Calculated properties

With r²SCAN, we obtain for the 18 non-hydroxyl O atoms (those within 4 Å of the defect) at an O vacancy holding two H (charge +2; as one H on metal and a hydroxyl; the missing O was bonded to 3 Ga; nearest metals Ga at 1.6 Å, Ga at 2.1 Å, Ga at 2.7 Å, Ga at 2.9 Å and In at 3.4 Å) in melt-quenched amorphous InGaZnO$_{4}$ (quench rate 3 K/ps) (remark: not checked against measurements; a learned potential made the glass; includes a lasting rearrangement of the glass; without the cell's charged background, about 0.2 eV higher per unit of positive charge) a mean initial-state O 1s binding-energy shift (relative to the same atoms without the defect) of 0.02 eV.